Simulation summary

We ran PBEsol on the band of the bend of OH bonded to Hf and Si (one mode per cell) at the reacting site before the step O-HfCl3* + H2 → O-HfHCl2* + HCl (earlier: HfCl4 binds at O-H and loses Cl as HCl) on SiO2(101) (α-cristobalite, 4.9 single silanols/nm²) (1.6 nm² surface cell) (remark: not checked against measurements) and found that its infrared intensity (per cell, field normal to the surface) is 100 km/mol.

We ran PBEsol on the band of the symmetric Si-Cl stretch of Cl bonded to Si (mixed with the motion of the slab's own bonds; Ge-Si stretch of Si bonded to three Cl and Ge; the lower in wavenumber of 2 such; one mode per cell) at the reacting site after the step SiHCl3(g) → SiCl3* + H* (at the two atoms of one dimer (bare Si and bare Ge)) on clean (2 × 1) Si(001) surface (2.4 nm² surface cell) (remark: not checked against measurements; the product may have lower forms; less sure, as it couples to atoms that were held; rough, from few k-points) and found that its infrared intensity (per cell, summed over both in-plane directions) is 2.9 km/mol.